Computed values

Calculations on W_6 on clean Si(100)-p(2×2) with buckled dimers (most stable configuration found, no reaction with the surface) with r²SCAN+rVV10 (remark: this method missed its lab check; may include a change of the surface itself; an atom lies within the surface; rests on an intact structure that is metastable against reacting with the surface) yield a binding energy per atom against isolated adatoms (positive if bound) of 0.90 eV.
With PBEsol, we obtain for Mn 6-atom cluster supported on TiN(111) with a complete NH layer occupying the next layer of N sites (most stable configuration found, no reaction with the surface) (remark: the same calculation in r2SCAN+rVV10 missed its lab check; a larger cell may hold a lower, longer shape; rests on an intact structure that is metastable against reacting with the surface; an idealized termination) a binding energy per atom against isolated adatoms (positive if bound) of 0.07 eV, a binding energy per atom against free atoms (positive if bound) of 2.98 eV and an energy to split into adsorbed clusters of 3 and 3 atoms of -2.25 eV.
Calculations on a 2-atom copper cluster on the α-cristobalite SiO2(101) surface functionalized with 4.9 NH2 groups per nm² (most stable configuration found, no reaction with the surface) with PBEsol (remark: the same calculation in r2SCAN+rVV10 missed its lab check; may include a change of the surface itself; the surface is metastable, as it has a lower form) yield a binding energy per atom against isolated adatoms (positive if bound) of 0.97 eV, an energy to detach one atom as an isolated adatom of 1.93 eV, an energy per atom relative to the bulk metal of 2.05 eV and a binding energy per atom against free atoms (positive if bound) of 2.02 eV.
Calculations on a 4-atom Mo cluster on Ag(111) (lowest form found, unreacted with the surface) with RPBE (remark: the same calculation in r2SCAN+rVV10 missed its lab check; rests on an intact structure that is metastable against reacting with the surface) yield a binding energy per atom against isolated adatoms (positive if bound) of 1.87 eV, an energy to detach one atom as an isolated adatom of 2.43 eV, an energy per atom relative to the bulk metal of 2.34 eV, a binding energy per atom against free atoms (positive if bound) of 3.31 eV and an energy to split into adsorbed clusters of 2 and 2 atoms of 1.73 eV.
With r²SCAN+rVV10, we obtain for a 2-atom Rh cluster on chlorinated monoclinic HfO2(-111), with 2.3 terminal Cl and 6.9 bridging Cl per nm² (putative ground state, reactive adsorption included) (remark: this method missed its lab check; may include a change of the surface itself; an atom lies within the surface; it reacts with the surface, and a lower structure may well be missing) a binding energy per atom against isolated adatoms (positive if bound) of 0.39 eV.
Calculations on Cu ad-cluster of 5 atoms on Ta(110) (most stable configuration found, no reaction with the surface) with RPBE (remark: the same calculation in r2SCAN+rVV10 missed its lab check) yield a binding energy per atom against isolated adatoms (positive if bound) of 0.03 eV, an energy to detach one atom as an isolated adatom of -0.06 eV, an energy per atom relative to the bulk metal of -0.25 eV, a binding energy per atom against free atoms (positive if bound) of 3.28 eV and an energy to split into adsorbed clusters of 3 and 2 atoms of -0.02 eV.
With PBEsol, we obtain for a 3-atom Ru cluster on Rh(111) (lowest form found, unreacted with the surface) (remark: the same calculation in r2SCAN+rVV10 missed its lab check; its magnetic state differs between methods) a binding energy per atom against isolated adatoms (positive if bound) of 0.79 eV, an energy to detach one atom as an isolated adatom of 1.38 eV, an energy per atom relative to the bulk metal of 1.62 eV and a binding energy per atom against free atoms (positive if bound) of 6.14 eV.
Calculations on Sn_6 cluster on monolayer MoS2 (most stable configuration found, no reaction with the surface) with rev-vdW-DF2 (remark: the same calculation in r2SCAN+rVV10 missed its lab check) yield a binding energy per atom against isolated adatoms (positive if bound) of 1.57 eV, an energy to detach one atom as an isolated adatom of 2.20 eV, an energy to split into adsorbed clusters of 4 and 2 atoms of 2.41 eV and an energy to split into adsorbed clusters of 3 and 3 atoms of 2.62 eV.
With rev-vdW-DF2, we obtain for Ag_5 cluster on the clean GaAs(110) surface (most stable configuration found, no reaction with the surface) (remark: the same calculation in r2SCAN+rVV10 missed its lab check; the flat form isn't level) a binding energy per atom against isolated adatoms (positive if bound) of 0.46 eV, an energy to detach one atom as an isolated adatom of 0.33 eV, an energy per atom relative to the bulk metal of 0.70 eV, a binding energy per atom against free atoms (positive if bound) of 2.07 eV and an energy to split into adsorbed clusters of 3 and 2 atoms of 0.15 eV.
With r²SCAN+rVV10, we obtain for Ag_4 cluster on an h-BN monolayer (most stable configuration found, no reaction with the surface) (remark: this method missed its lab check) a binding energy per atom against isolated adatoms (positive if bound) of 1.19 eV, an energy to detach one atom as an isolated adatom of 1.97 eV, an energy per atom relative to the bulk metal of 1.69 eV, a binding energy per atom against free atoms (positive if bound) of 1.48 eV and an energy to split into adsorbed clusters of 2 and 2 atoms of 1.20 eV.
With r²SCAN+rVV10, we obtain for Ag ad-cluster of 4 atoms on Ti(0001) (most stable configuration found, no reaction with the surface) (remark: this method missed its lab check; a larger cell may hold a lower, longer shape; the slab's magnetism may be an artefact) a binding energy per atom against isolated adatoms (positive if bound) of 0.19 eV, an energy to detach one atom as an isolated adatom of 0.25 eV, an energy per atom relative to the bulk metal of -0.03 eV, a binding energy per atom against free atoms (positive if bound) of 3.20 eV and an energy to split into adsorbed clusters of 2 and 2 atoms of 0.22 eV.
With r²SCAN+rVV10, we obtain for In ad-cluster of 3 atoms on Al(111) (most stable configuration found, no reaction with the surface) (remark: this method missed its lab check) a binding energy per atom against isolated adatoms (positive if bound) of 0.17 eV, an energy to detach one atom as an isolated adatom of 0.31 eV and a binding energy per atom against free atoms (positive if bound) of 2.58 eV.
With rev-vdW-DF2, we obtain for a 4-atom Rh cluster on monolayer 1T-PtSe2 (lowest form found, unreacted with the surface) (remark: the same calculation in r2SCAN+rVV10 missed its lab check; rests on an intact structure that is metastable against reacting with the surface) a binding energy per atom against isolated adatoms (positive if bound) of 0.63 eV, an energy to detach one atom as an isolated adatom of 1.22 eV, an energy per atom relative to the bulk metal of 2.10 eV and a binding energy per atom against free atoms (positive if bound) of 4.01 eV.
Calculations on Cu_6/TiO2(110) (rutile, clean surface) (most stable configuration found, no reaction with the surface) with r²SCAN+rVV10 (remark: this method missed its lab check; depends on the slab's thickness) yield a binding energy per atom against isolated adatoms (positive if bound) of 0.77 eV, an energy to detach one atom as an isolated adatom of 0.63 eV, an energy per atom relative to the bulk metal of 1.26 eV, a binding energy per atom against free atoms (positive if bound) of 2.87 eV, an energy to split into adsorbed clusters of 4 and 2 atoms of 1.38 eV and an energy to split into adsorbed clusters of 3 and 3 atoms of 1.46 eV.
Calculations on a cluster of 5 silver atoms on the ruthenium (0001) surface with a quarter monolayer of oxygen ordered (2×2) in hcp hollow sites (most stable configuration found, no reaction with the surface) with PBEsol (remark: the same calculation in r2SCAN+rVV10 missed its lab check; a larger cell may hold a lower, longer shape) yield a binding energy per atom against isolated adatoms (positive if bound) of 0.17 eV, an energy to detach one atom as an isolated adatom of 0.24 eV, an energy per atom relative to the bulk metal of 0.40 eV, a binding energy per atom against free atoms (positive if bound) of 2.69 eV and an energy to split into adsorbed clusters of 3 and 2 atoms of 0.15 eV.
With RPBE, we obtain for Ta_3 cluster adsorbed on bare tetragonal W2N(001) adopting the β-Mo2N structure (most stable configuration found, no reaction with the surface) (remark: the same calculation in r2SCAN+rVV10 missed its lab check; rests on an intact structure that is metastable against reacting with the surface; the surface is metastable, as it has a lower form) a binding energy per atom against isolated adatoms (positive if bound) of 0.46 eV, an energy to detach one atom as an isolated adatom of 1.00 eV, an energy per atom relative to the bulk metal of 1.23 eV and a binding energy per atom against free atoms (positive if bound) of 6.24 eV.
With PBEsol, we obtain for Rh_2 on β-Si3N4(10-10) (4.5 NH2 nm⁻² and 4.5 NH nm⁻²) (most stable configuration found, no reaction with the surface) (remark: the same calculation in r2SCAN+rVV10 missed its lab check; an atom lies within the surface; may include a change of the surface itself) a binding energy per atom against isolated adatoms (positive if bound) of 0.38 eV and an energy to detach one atom as an isolated adatom of 0.75 eV.
Calculations on a 2-atom Mo cluster on Mo(110), with half a layer of O in threefold hollows (2×1) (lowest form found, including any reaction with the surface) with PBEsol (remark: the same calculation in r2SCAN+rVV10 missed its lab check; it reacts with the surface, and a lower structure may well be missing) yield a binding energy per atom against isolated adatoms (positive if bound) of 1.01 eV, an energy per atom relative to the bulk metal of 1.25 eV and a binding energy per atom against free atoms (positive if bound) of 5.87 eV.
With r²SCAN+rVV10, we obtain for a 6-atom Pt cluster on bare MgO(100) (lowest form found, unreacted with the surface) (remark: this method missed its lab check) a binding energy per atom against isolated adatoms (positive if bound) of 1.48 eV, an energy per atom relative to the bulk metal of 1.92 eV, a binding energy per atom against free atoms (positive if bound) of 4.19 eV, an energy to split into adsorbed clusters of 4 and 2 atoms of 3.09 eV and an energy to split into adsorbed clusters of 3 and 3 atoms of 2.87 eV.
With HSE06+D3(BJ)//r²SCAN+rVV10, we obtain for a 2-atom Ir cluster on bare Si0.5Ge0.5(100), with buckled dimers (p(2×2)) (putative ground state, reactive adsorption included) (remark: the same calculation in r2SCAN+rVV10 missed its lab check; an atom lies within the surface; may include a change of the surface itself; it reacts with the surface, and a lower structure may well be missing; the program warned about an electronic state) a binding energy per atom against isolated adatoms (positive if bound) of 0.45 eV.
Calculations on Co_3 cluster on monolayer MoSe2 (most stable configuration found, no reaction with the surface) with PBEsol (remark: the same calculation in r2SCAN+rVV10 missed its lab check; rests on an intact structure that is metastable against reacting with the surface; the flat form isn't level) yield a binding energy per atom against isolated adatoms (positive if bound) of 0.41 eV, an energy per atom relative to the bulk metal of 2.48 eV and a binding energy per atom against free atoms (positive if bound) of 3.34 eV.
With rev-vdW-DF2, we obtain for Mg_6 on clean α-Al2O3(0001) (most stable configuration found, no reaction with the surface) (remark: the same calculation in r2SCAN+rVV10 missed its lab check; the flat form isn't level) a binding energy per atom against isolated adatoms (positive if bound) of 0.27 eV, an energy to detach one atom as an isolated adatom of 0.19 eV, an energy per atom relative to the bulk metal of -0.14 eV, a binding energy per atom against free atoms (positive if bound) of 1.51 eV, an energy to split into adsorbed clusters of 4 and 2 atoms of 1.01 eV and an energy to split into adsorbed clusters of 3 and 3 atoms of -0.09 eV.
Calculations on a 2-atom Cu cluster on bare TaC(100) (lowest form found, unreacted with the surface) with r²SCAN+rVV10 (remark: this method missed its lab check) yield a binding energy per atom against isolated adatoms (positive if bound) of 0.57 eV, an energy to detach one atom as an isolated adatom of 1.14 eV, an energy per atom relative to the bulk metal of 1.02 eV and a binding energy per atom against free atoms (positive if bound) of 3.12 eV.
Calculations on W3 cluster on W(110) (most stable configuration found, no reaction with the surface) with RPBE (remark: the same calculation in r2SCAN+rVV10 missed its lab check) yield a binding energy per atom against isolated adatoms (positive if bound) of 0.20 eV, an energy to detach one atom as an isolated adatom of 0.39 eV, an energy per atom relative to the bulk metal of 1.03 eV and a binding energy per atom against free atoms (positive if bound) of 6.63 eV.
With RPBE, we obtain for W ad-cluster of 2 atoms on Ir(111) (most stable configuration found, no reaction with the surface) (remark: the same calculation in r2SCAN+rVV10 missed its lab check) a binding energy per atom against isolated adatoms (positive if bound) of -0.16 eV, an energy to detach one atom as an isolated adatom of -0.31 eV, an energy per atom relative to the bulk metal of 1.68 eV and a binding energy per atom against free atoms (positive if bound) of 5.97 eV.
With rev-vdW-DF2, we obtain for graphene with an adsorbed Pt_2 cluster (most stable configuration found, no reaction with the surface) (remark: the same calculation in r2SCAN+rVV10 missed its lab check) a binding energy per atom against isolated adatoms (positive if bound) of 0.66 eV, an energy to detach one atom as an isolated adatom of 1.31 eV and an energy per atom relative to the bulk metal of 3.38 eV.
With PBEsol, we obtain for a 3-atom Ni cluster on θ-TaN(0001), with a full layer of NH in the places of the next N (lowest form found, unreacted with the surface) (remark: the same calculation in r2SCAN+rVV10 missed its lab check; a much lower form may have been missed; rests on an intact structure that is metastable against reacting with the surface; an idealized termination) a binding energy per atom against isolated adatoms (positive if bound) of 0.04 eV, an energy to detach one atom as an isolated adatom of 1.11 eV, an energy per atom relative to the bulk metal of 2.14 eV and a binding energy per atom against free atoms (positive if bound) of 3.32 eV.
With rev-vdW-DF2, we obtain for Sb_3 cluster on monolayer WS2 (most stable configuration found, no reaction with the surface) (remark: the same calculation in r2SCAN+rVV10 missed its lab check; a much lower form may have been missed) a binding energy per atom against isolated adatoms (positive if bound) of 1.81 eV, an energy to detach one atom as an isolated adatom of 2.35 eV and a binding energy per atom against free atoms (positive if bound) of 2.10 eV.
With PBEsol, we obtain for Ru_2 cluster on the clean TiC(100) surface (most stable configuration found, no reaction with the surface) (remark: the same calculation in r2SCAN+rVV10 missed its lab check) a binding energy per atom against isolated adatoms (positive if bound) of 0.58 eV, an energy to detach one atom as an isolated adatom of 1.16 eV, an energy per atom relative to the bulk metal of 1.92 eV and a binding energy per atom against free atoms (positive if bound) of 5.84 eV.
Calculations on a 5-atom Cu cluster on bare hexagonal La2O3(0001) (lowest form found, unreacted with the surface) with r²SCAN+rVV10 (remark: this method missed its lab check) yield a binding energy per atom against isolated adatoms (positive if bound) of 1.29 eV, an energy to detach one atom as an isolated adatom of 1.66 eV, an energy per atom relative to the bulk metal of 1.44 eV, a binding energy per atom against free atoms (positive if bound) of 2.69 eV and an energy to split into adsorbed clusters of 3 and 2 atoms of 1.79 eV.
Calculations on a 4-atom Rh cluster on bare RuAl(110) (lowest form found, unreacted with the surface) with RPBE (remark: the same calculation in r2SCAN+rVV10 missed its lab check; a larger cell may hold a lower, longer shape) yield a binding energy per atom against isolated adatoms (positive if bound) of 0.24 eV, an energy to detach one atom as an isolated adatom of 0.10 eV, an energy per atom relative to the bulk metal of 0.42 eV, a binding energy per atom against free atoms (positive if bound) of 4.57 eV and an energy to split into adsorbed clusters of 2 and 2 atoms of 0.38 eV.
Calculations on Ni_2 cluster on the clean ZrN(100) surface (most stable configuration found, no reaction with the surface) with r²SCAN+rVV10 (remark: this method missed its lab check; the program warned about an electronic state) yield a binding energy per atom against isolated adatoms (positive if bound) of 0.38 eV, an energy to detach one atom as an isolated adatom of 0.76 eV, an energy per atom relative to the bulk metal of 1.15 eV and a binding energy per atom against free atoms (positive if bound) of 3.70 eV.